Calculated properties

Crystal; Symmetry; System; Theory; Remark; Theoretical band gap [eV]; experiment
hafnium cobalt silicide (HfCoSi); #62; -; HISS; -; 0.00; -
Sr-La-Ag-In compound SrLaAgIn; #216; (110) surface, t_film = 11.0 Å; HSEsol+SOC; -; 0.00; -
hafnium tin selenide (Hf2SnSe6); #12; two-dimensional (2D) nanosheet, layer count 2; optB88-vdW; -; 0.29; -
Ta2TiPt2Se10; Cm; sheet, 2 layers; v2-sregTM; -; 0.00; -
calcium palladium silver silicide (CaPdAgSi2); #119; (100) surface, t_film = 4.2 Å; HSE06; -; 0.00; -
beta-N4Sn3; -; -; HSE06; -; 1.49; N4Sn3 (γ, spinel, Fd-3m): band gap = 1.55 eV
manganese gallium selenide (Mn2Ga2Se5); #164; -; r²SCAN+rVV10; not the ground state; 0.00; -
copper zinc arsenide (CuZnAs); #164; (0001) surface, t_film = 14.4 Å; MVS; -; 0.00; -
hafnium molybdenum oxide (HfMoO4); #65; (100) surface, t_film = 10.0 Å; HSE06; -; 0.00; -
BaLa2O8SrV2; #38; -; HSEsol; doubtful; 0.63; -
Pt-Pd-In compound Pt2PdIn4; -; thin (10-11)-oriented layer, roughly 7 angstroms thick, using the ordered phase's crystallographic axes, outermost indium atoms replaced by gallium; r2SCAN; -; 0.00; -
cesium potassium selenide (CsKSe); #129; -; r2SCAN; -; 2.56; -
strontium silver gallium silicide (SrAg2GaSi); #107; -; HSE06; -; 0.00; -
Cs3BAs2; C2/c; (110) surface, 13.5 Å film; HSE06; -; 1.69; bulk Cs3BAs2 (monoclinic): band gap = 1.8 eV (single crystal)
cadmium mercury zinc telluride (CdHgZn2Te4); #6; -; HSE12; -; 1.64; -
scandium tantalum niobium germanide (Sc2TaNbGe2); -; thin (001)-oriented layer, ~15 Å thick, outermost Sc replaced by Zr; HSE06; -; 0.00; -
Ti-Ir-Rh-Al compound TiIrRhAl; #44; -; optB88-vdW; -; 0.00; -
Cd2MgS2Se (100); #44; t_film = 4.1 Å; mTASK; -; 4.06; -
InNOZn (010); #26; t_film = 11.6 Å; r²SCAN+D4; -; 0.41; -
V-Au compound VAu3; #129; (100) surface, t_film = 4.7 Å; LDA; -; 0.00; -
Ca-Mg-Rh compound Ca2MgRh3; -; thin (10-10)-oriented layer, roughly 10 angstroms thick, using the ordered phase's crystallographic axes, outermost calcium atoms replaced by barium; r2SCAN; -; 0.00; -
YPt3P; I4mm; (100) surface, 7.9 Å film; PBEsol; -; 0.00; -
MgZrAl; -; (10-10) film, about 14 Å thick (on the ordered crystal's own axes), with Ga for the outermost Al; HSE06; -; 0.00; -
iridium aluminum boride (Ir6Al2B); #225; (111) surface, t_film = 4.5 Å; vdW-DF-cx; -; 0.00; -